r2SCAN+rVV10 run on amorphous Al2O3 with 7.2 OH per nm², surface Al atom (bonded to 3 O, and to O of the adsorbate; 1.5 Å below the adsorbate-free surface's top heavy atom) beside intact adsorbed Ti(OiPr)4, coverage 0.45 per nm² (remark: one small patch, and a learned potential made the glass; the surface is metastable, as it has a lower form; a bond of the surface opens) finished: Al-O bond length (min) = 1.69 Å, longest Al–O bond length = 1.83 Å, substrate–adsorbate bond distance d(Al–O) = 1.84 Å